{"formula": "Ho2Al3Si2 (11-2) surface", "sg": "No. 12", "xc": "DFT-r2SCAN", "surface energy σ [J/m²]": 1.15}
{"formula": "Mn2Pd3", "sg": "No. 139", "case": "j: 0.4, double counting: fixed, bands: r2scan, kelvin: 600", "xc": "r²SCAN+DMFT at 600 K with J = 0.4 eV and a fixed double counting", "relative resistivity variation (assumed scattering rate 1/τ → 0.1/τ) [%]": 3, "DMFT power factor in the paramagnetic state at 600 K [μW/(cm K²)]": 0.0, "paramagnetic DMFT electronic thermal conductivity at 600 K [W m-1 K-1]": 12.4}
{"formula": "CsAlS2", "sg": "No. 15", "xc": "r²SCAN+rVV10", "average volume per atom [Å3/atom]": 27.7}
{"formula": "Nb4GaC3", "sg": "P63/mmc", "case": "(10-12) surface", "xc": "DFT-r2SCAN", "work function [eV]": 3.50}
{"formula": "SiTeS", "sg": "No. 14", "xc": "r²SCAN+rVV10", "lowest zone-center optical phonon frequency [cm^-1]": 43, "wavenumber of the highest vibrational mode at the Brillouin zone center with TO–LO splitting [cm^-1]": 573, "out-of-plane ε0": 5.28}
{"formula": "Sc5Si3", "sg": "P63/mcm", "xc": "DFT-r2SCAN", "r2SCAN resistivity of a square wire of width 8 nm at 300 K [μΩ·cm]": 122.7}
{"formula": "ScRhGe", "sg": "No. 62", "xc": "DFT-r2SCAN", "width of the spectral range with hyperbolic behavior [eV]": 0.00, "CIELAB chroma": 4, "color coordinate L*": 75, "a* (CIE 1976 L*a*b*)": -3, "b*": 2, "lowest of the three principal plasma energies [eV]": 2.17}
{"formula": "La2PtZn", "sg": "No. 225", "xc": "DFT-r2SCAN", "formation energy from the elements [eV/atom]": -0.72}
{"formula": "BaMgTe2", "sg": "No. 62", "xc": "ensemble Monte Carlo (on r²SCAN's valleys corrected by HSE06)", "drop in electron drift velocity from its peak to its value at twice the peak field [%]": 29, "electron vd,max [10⁷ cm/s]": 0.62, "electric field to reach 90% of the maximum electron drift velocity [kV/cm]": 120, "μe along the field (Monte Carlo) [cm² V⁻¹ s⁻¹]": 51, "field Ep at the maximum of the electron velocity-field characteristic [kV/cm]": 150, "ensemble-averaged electron energy at a field strength of 100 kV/cm [eV]": 0.085}
{"formula": "KZn(SO4)F", "sg": "C2/c", "xc": "DFT-HSE06", "computed electronic band gap [eV]": 6.25}
{"formula": "Na2MnCl4", "sg": "No. 55", "xc": "Boltzmann equation in r²SCAN", "coherence fraction κC/(κP + κC) at 300 K from r2SCAN BTE calculations [%]": 32.11, "average frequency-normalised phonon linewidth at 300 K (Boltzmann transport, r2SCAN) [%]": 7.62}
{"formula": "MgHgZn2Se4", "sg": "No. 121", "xc": "DD-RSH-CAM with spin-orbit coupling", "computed electronic band gap [eV]": 2.34}